PET-OMat-S (machine-learned potential) predicts that cubic AlP ((110)-plane biaxial strain: -2%) has a lowest optical-branch frequency at the BZ center (negative for an imaginary mode) of 436.7 cm-1.

r²SCAN+D3(BJ)-ATM gives w-BN in P6_3mc ((10-10)-plane biaxial strain: -0.8%) a lowest optical-branch frequency at the BZ center (negative for an imaginary mode) of 488.9 cm-1 and an average ε∞ of 4.441. In the lab, unstrained BN (zincblende, F-43m) shows an electronic permittivity of 4.5.

AM05 gives the yttrium scandium indium nitride YSc2InN4 in I4/mmm a lowest optical-branch frequency at the BZ center (negative for an imaginary mode) of 104.6 cm-1.

MACE-MPA-0 (machine-learned potential) gives RhCuAl4 in P4/mmm a lowest optical-branch frequency at the BZ center (negative for an imaginary mode) of 97.27 cm-1.

SevenNet-0 (machine-learned potential) gives Pb2ZrTiO6 in P4/mmm a lowest optical-branch frequency at the BZ center (negative for an imaginary mode) of -223.7 cm-1.

MACE-MPA-0 (machine-learned potential) gives the mercury oxide HgO2 in Pa-3 a lowest optical-branch frequency at the BZ center (negative for an imaginary mode) of 37.99 cm-1.

SevenNet-0 (machine-learned potential) gives Mn2RhCo in Fm-3m a lowest optical-branch frequency at the BZ center (negative for an imaginary mode) of 114.5 cm-1.

MACE-MPA-0 (machine-learned potential) predicts that the cobalt nickel boride CoNi3B2 in C2 has a lowest optical-branch frequency at the BZ center (negative for an imaginary mode) of 123.4 cm-1.

PET-OMAD-S (machine-learned potential) gives SrGa2 in P6/mmm (+1.6% uniaxial strain along [1-100], other dimensions held) a lowest optical-branch frequency at the BZ center (negative for an imaginary mode) of 79.00 cm-1.

GGA-PBEsol gives rhombohedral BiFeO3 a lowest optical-branch frequency at the BZ center (negative for an imaginary mode) of 89.72 cm-1.

GGA-PBEsol gives CSi2O6 in C222 a lowest optical-branch frequency at the BZ center (negative for an imaginary mode) of -145.5 cm-1 and an average ε∞ of 2.588.

PET-OMAD-S (machine-learned potential) gives TaNb2CN2 in Immm a lowest optical-branch frequency at the BZ center (negative for an imaginary mode) of 95.02 cm-1.

Stillinger-Weber (force field) gives ordered Cd0.8Hg0.2S in I-4 a lowest optical-branch frequency at the BZ center (negative for an imaginary mode) of 100.7 cm-1.

GGA-PBE predicts that Rb2Mg2SbBi in P4mm (+2% uniaxial strain along [001]) has a lowest optical-branch frequency at the BZ center (negative for an imaginary mode) of 54.49 cm-1.

PET-OMat-S (machine-learned potential) gives a nanosheet of WSSe (in-plane strain: -1%, biaxial) a lowest optical-branch frequency at the BZ center (negative for an imaginary mode) of 198.4 cm-1.

GGA-PBEsol predicts that YInN2 in P-3m1 (on the lattice of YScN2) has a lowest optical-branch frequency at the BZ center (negative for an imaginary mode) of 69.75 cm-1.

SevenNet-l3i5 (machine-learned potential) predicts that ordered CuIn0.5Ga0.5O2 in P-3m1 (+2.25% shear deformation between [1-100] and [0001]) has a lowest optical-branch frequency at the BZ center (negative for an imaginary mode) of 46.43 cm-1.

SevenNet-0 (machine-learned potential) gives BaHfO2F2 in R3m a lowest optical-branch frequency at the BZ center (negative for an imaginary mode) of 60.65 cm-1.

DFT-LDA gives ordered AlP0.5As0.5 in R3m a lowest optical-branch frequency at the BZ center (negative for an imaginary mode) of 86.41 cm-1.

DFT-LDA predicts that SnHfO4 in Cmmm has a lowest optical-branch frequency at the BZ center (negative for an imaginary mode) of 99.60 cm-1.

PET-MAD-S 1.6+D3(BJ) (machine-learned potential) gives La2SSe2 in P-6m2 (+2.4% biaxial strain in the (10-10) plane) a lowest optical-branch frequency at the BZ center (negative for an imaginary mode) of -79.18 cm-1.

GGA-PBEsol predicts that the calcium gold arsenide Ca2AuAs in Fm-3m ((110) biaxial strain, ε∥ = +3%, ε⊥ = 0) has a lowest optical-branch frequency at the BZ center (negative for an imaginary mode) of 45.59 cm-1.

PET-MAD-S 1.6 (machine-learned potential) gives ordered Mg0.2Zn0.8Se0.4Te0.6 in I-4m2 a lowest optical-branch frequency at the BZ center (negative for an imaginary mode) of 44.14 cm-1.

r²SCAN gives Cu2CN2 in I4/mmm ((100) biaxial strain, ε∥ = -2.25%, ε⊥ = 0) a lowest optical-branch frequency at the BZ center (negative for an imaginary mode) of 57.65 cm-1.